When solid C16H36N2O2Sb2 (SMILES CC(C)(C)[O][Sb]12=[Sb]([O]C(C)(C)C)([N]1C(C)(C)C)[N]2C(C)(C)C) (P21/c molecular crystal with 2 formula units in the primitive unit cell) is calculated with r2SCAN-D4//rev-vdW-DF2 (remark: the same calculation in rev-vdW-DF2 missed its lab check on differences between like compounds; melting and decomposition are ignored), the log10 of the vapor pressure in Pa at 25 °C is -1.5, the log10 of the vapor pressure in Pa at 100 °C is 2.3, the log10 of the vapor pressure in Pa at 150 °C is 4.1, the log10 of the vapor pressure in Pa at 200 °C is 5.5 and the sublimation point at 1 Torr is 368 K.
When the bond-breaking step N$_2$O* → NO* + nitrogen adatom on molybdenum (110) with a preadsorbed (CH$_3$)$_3$CN density of 2.9 nm⁻² (A = 1.75 nm²) is calculated with RPBE//rev-vdW-DF2, the reverse reaction barrier with respect to separately adsorbed products is 2.35 eV and the transition-state energy referenced to the vapor-phase reactant is -1.21 eV.
When the transition state of the gas-phase oxidative addition TaHCp2 + HF → TaH2Cp2F (via the spin-singlet route) is calculated with ωB97X-D3(BJ), the abs(ν$_{imag}$) is 589 cm^-1 and the total Hirshfeld charge of the reactant 1 fragment is 0.10 e.
When CH$_2$CO_ads on rhodium (100) is calculated with rev-vdW-DF2 (remark: this method missed its lab check on binding energies), the harmonic Gibbs free energy of adsorption at 10 Pa and 200 °C is -0.88 eV, the harmonic Gibbs free energy of adsorption at 10 Pa and 300 °C is -0.60 eV and the harmonic Gibbs free energy of adsorption at 10 Pa and 400 °C is -0.32 eV.
We ran PBEsol on r2SCAN geometries on Si_Ta in a-Ta$_{40}$W$_{35}$Si$_{25}$ (sample mean, one value per site) (remark: not checked against measurements; a learned potential made the glass; only 2 sites gave a value; sites were chosen for an easy hop of the host's atom) and found that its energy barrier for hopping into an adjacent Ta vacancy is 0.13 eV.
We ran r2SCAN+rVV10//rev-vdW-DF2 on C5H6(ad) → C5H5(ad) + H(ad) on the (111) facet of Cu (remark: not checked against measurements) and found that its ΔE$_{rxn}$ (species adsorbed separately) is -0.57 eV.
We ran PBEsol on Ta$_{45}$Ti$_{30}$N$_{25}$ in amorphous form (generated by melt quenching) (remark: a learned potential made the glass) and found that its N(E$_F$) is 0.69 states/(eV atom).
When the aqueous conversion of [Hf(C7H5O2)(OH)3(H2O)2] (distorted pentagonal bipyramidal, singlet, ligand bound by 2 carboxyl O) to [Hf(C7H5O2)(OH)3(H2O)3] (capped octahedral, singlet, ligand bound by 1 carboxyl O) (balanced by liquid water; ligand, in any protonation state: benzoate) is calculated with ωB97M-V/SMD//B3LYP-D4 with no outer waters (remark: not checked against measurements), the standard free energy change ΔG° at 25 °C is 18.2 kJ mol⁻¹.
We ran rev-vdW-DF2 on Br in place of one N atom 0.8 Å below the N-terminated ε-TaN(10-11) surface (Br relaxes off the site) (remark: metastable, as the impurity lies lower away from the site) and found that its Δz of Br from the topmost clean-surface atoms (positive outward) is 1.42 Å, its off-center displacement of Br is 2.33 Å, its Br–Ta NN distance is 2.59 Å, its net Bader charge of Br is -0.57 e and its largest host-lattice atomic displacement u$_{max}$ is 0.15 Å.
We ran binary-encounter-Bethe (BEB) theory on Hartree-Fock orbitals with an ωB97M-V threshold on gaseous SeMe(SMe) (name: (methanethiolato)(methyl)selenium) (remark: this method missed its lab check) and found that its peak electron-impact total ionization cross section (TICS) is 13.8 Å².
When the gas-phase dissociative electron attachment e⁻ + SnF4(PH3) → SnF3(PH3) + F⁻ is calculated with CCSD(T)//ωB97X-D3(BJ) (remark: not checked against measurements), the thermochemical threshold at 0 K is 1.49 eV.
When $\mathrm{Rh_{In}}$ in zinc blende indium monophosphide (lowest formation energy configuration for each q) is calculated with r2SCAN (remark: the spin is unsure), the relaxation volume ΔV$_{rel}$ of the 0 charge state is -16.3 Å³, the biaxial strain coefficient of the defect formation energy ((001) plane, tensile positive), lowest value over all orientations, charge state 0 is -1 meV/%, the maximum dE_f/dε over defect orientations for biaxial tensile strain in the (001) plane, charge state 0 is 95 meV/%, the lowest slope of formation energy vs. tensile strain among defect orientations, uniaxial stress along [110], charge 0 is 0 meV/% and the rate of change of the formation energy with uniaxial-stress tensile strain along [110], q = 0, highest value over orientations is 47 meV/%.
We ran r2SCAN+rVV10 on a short-circuited W(110)/ZrO$_2$(001)/W(110) capacitor with a polar Pca2_1 film (8 cation planes thick, bcc W strained to fit the film, abrupt single-domain model, polarization counted from cubic fluorite, with 1/2 O removed and 1/2 F added for each outermost cation at its top interface, polarized away from the top interface) (remark: not checked against measurements) and found that its electric field in the film perpendicular to the interfaces (positive in the polarisation direction) is 2.9 MV/cm.
We ran r2SCAN+rVV10 on the band of the O-H stretch of OH bonded to Hf (the 3rd highest in wavenumber of 3 such; one mode per cell) at the reacting site before the step Hf-O-H* + SiH(NMe2)3 → Hf-O-SiH(NMe2)2* + HNMe2 (earlier: HfCl4 binds at O-H and loses Cl as HCl, then H2O replaces the grafted group's Cl with OH, releasing HCl (three times)) on OH-terminated α-cristobalite SiO$_2$(101) with 4.9 single Si-OH groups per nm² (simulation cell of 1.6 nm²) (remark: such values missed their lab check in r2SCAN+rVV10) and found that its band position (harmonic approximation) is 3807 cm^-1, its anharmonic frequency (Morse estimate) is 3623 cm^-1 and its harmonic frequency of the deuterated isotopologue (D replacing H) is 2771 cm^-1.
We ran r2SCAN on an O atom (bonded to 3 In and 1 Zn; to 3 In and 2 Zn without the defect; 2.13 Å from the defect) at interstitial H (charge -1; as a hydroxyl; nearest metals Zn at 2.4 Å, In at 2.5 Å, Zn at 2.6 Å, In at 2.7 Å and Zn at 2.7 Å) in amorphous In-Zn oxide (In:Zn = 1:2) (remark: not checked against measurements; a learned potential made the glass; it may ionize in a larger cell; metals trap two of the electrons, and in HSE06 such forms are almost never as stable as charge +1; without the cell's charged background, about 0.2 eV higher per unit of positive charge; with the core hole its sign may differ) and found that its ΔE$_B$(O 1s, initial state) with respect to the pristine-film O average is -0.12 eV and its initial-state ΔBE(O 1s) vs. the same atom without the defect is -0.03 eV.
We ran LAK with a full core hole on r2SCAN geometries on an O atom (neighbours In at 2.07 Å (which has 5 O), In at 2.14 Å (5 O), In at 2.16 Å (6 O)) in amorphous In2O3 (defect-free, quenched sample 7, 1 eV broadening, energy scale calibrated to ZnO's measured peak) (remark: not checked against measurements; a learned potential made the glass) and found that its absolute height of the 1st of 2 peaks in the oxygen K-edge absorption spectrum is 1.15 Mb and its O K-edge XAS peak cross-section (peak 2 of 2) is 0.45 Mb.